DFT results

1. SrZnOSe (P6_3mc): r2SCAN strongest Raman line 167 cm-1, strongest Raman line percent of area 26, strongest Raman line efficiency 80 ×10⁻⁹ per cm per sr, total Raman efficiency 300 ×10⁻⁹ per cm per sr, mean electronic permittivity 4.80